DFT results

We ran HSEsol on quartz-type GeO₂ (0001) (7.6 Å film) and found that its CBM depth below vacuum is 4.99 eV.
We ran HSE03 on an isolated sheet of trigonal Pt₄SeS₇ (space group P3m1) (1 layer) and found that its calculated lowest direct band-gap energy E_dir is 2.522 eV.
We ran SevenNet-l3i5 (machine-learned potential) on a neutral vacancy on the O sublattice in O3-NaRhO₂ (space group R3̄m) (under -3% of biaxial strain in the (0001) plane, 28-atom cell, from the pure elements) and found that its energy of formation is 3.09 eV.
We ran SevenNet-l3i5+D3(BJ) (machine-learned potential) on monoclinic Bi₄Se₃S₃ (space group P2/m) and found that its isotropic shear modulus μ (Hill approximation) is 15.39 GPa, its E_Hill is 39.37 GPa, its highest phonon frequency at q = 0 for the cell used in the calculation is 230.6 cm^-1 and its E_mix (ref. Bi₂Se₃ and Bi₂S₃, both R3̄m) is 6.642 meV per atom.
When Hg incorporated on the Cd sublattice (site 2 of 2) in trigonal CdZnS₂ (space group P3m1) (1 in 8) is calculated with DFT-PBE, the a is 4.010 Å, the unit-cell edge length c is 13.27 Å, the mean dopant-site bond length (CN = 4) is 2.552 Å and the ΔV_atom/V_atom is 0.208 %.
We ran WC on Al incorporated on the Si sublattice (site 2 of 2) in monoclinic Ge₃Si₃N₈ (space group C2) (1 in 6) and found that its total spin magnetic moment of the cell is 0.999 μ_B and its largest atomic spin magnetic moment is 0.093 μ_B.
When Zn incorporated on the Ga sublattice in tetragonal KGaF₄ (space group I4̄m2) (1 in 5) is calculated with DFT-r2SCAN, the a is 7.411 Å, the unit-cell edge length c is 3.435 Å, the mean dopant-site bond length (CN = 4) is 1.827 Å and the ΔV_atom/V_atom is 0.826 %.
When hexagonal NbSiC₂ (112̄0) (space group P6₃mc) (4.8 Å film) is calculated with DFT-PBEsol, the γ_surf is 1.84 J m⁻².